First-principles data

crystal, space group, method, shear modulus [GPa], E [GPa]
monoclinic GaLa₂Ni, P2₁/m, r2SCAN meta-GGA, 17, 47